Simulation summary

Calculations on the reaction B-N + H2O → B-OH + H-N of one molecule with one B-N bond in SiBCN (amorphous, 8 at% H, model formula Si₂₈B₂₄N₅₄C₈H₁₀) (B bonded to 2 N and 1 C is attacked and N bonded to 1 B and 2 Si leaves, its back bonds at 109° and 114° to the one 1.46 Å bond chosen for a low TS) with transition-state theory on r2SCAN+rVV10 (remark: not checked against measurements; the glass is a bond-switching model; the attacked bond doesn't fully break; no tunnelling or back reaction) yield a log₁₀(k0/s⁻¹) at 25 °C, with the zero-point term absorbed into the prefactor k0 of 13.1, a log₁₀(k0/s⁻¹) at 400 °C, with the zero-point term absorbed into the prefactor k0 of 12.1 and a log₁₀(k0/s⁻¹) at 900 °C, with the zero-point term absorbed into the prefactor k0 of 11.8.
With hybrid DFT (HSE06), we obtain for substitutional Bi in c-Si (energetically preferred configuration in each charge state) a triply degenerate eigenvalue of the elastic dipole tensor (q = 0, > 0 for dilatation of the crystal) of 8.1 eV.